DFT results

Q: What does r²SCAN give for B substituting for C at an intrinsic stacking fault (ISF) on (111) in cubic SiC in F$\bar{4}$3m (defect charge of -1)?
A: The Bader charge of B (on the site nearest the fault plane) is -2.93 e, the distance from B to its nearest atom (on the site nearest the fault plane) is 1.907 Å, the Bader charge of B (far from the fault) is -2.93 e and the distance from B to its nearest atom (far from the fault) is 1.907 Å.

Task: estimate the HSE06 ΔSCF on r²SCAN+rVV10 geometries result for an Ir atom (in C10H14IrO4; bonded to 4 O, and to Si of the surface) of the adsorbed product of the step Si-H* + Ir(acac)3 → Si-Ir(acac)2* + Hacac on dimerized Si(100) (2×1) with a monolayer of H, one on each dimer atom (coverage = 0.85/nm2) (remark: not checked against measurements; the product may have lower forms; less sure for a transition metal in a compound).
Answer: core-level Ir 4f7/2 binding-energy shift (relative to Ir bonded to 6 O in gaseous Ir(acac)3) -1.20 eV